Calculated properties

monoclinic HfO<sub>2</sub>, Co<sub>i</sub> defect, charge +3, spin 1, about Ci symmetry, nucleus: Co with 4 O at 1.82 to 1.84 Å and 2 Hf at 2.59 Å, part of the defect and with the most spin by DD-PBE0 on HSE06 geometries (remark: not checked against measurements) => e²Qq/h (⁵⁹Co) -87.3 MHz
diamond cubic Si (Fd-3m), Ge on Si's site next to interstitial Co, charge +1, spin 1, about C2v symmetry, nucleus: Co with 9 Si at 2.42 to 2.75 Å and 1 Ge at 2.77 Å, part of the defect and with the most spin by r2SCAN on HSE06 geometries (remark: not checked against measurements) => e²Qq/h (⁵⁹Co) 2.71 MHz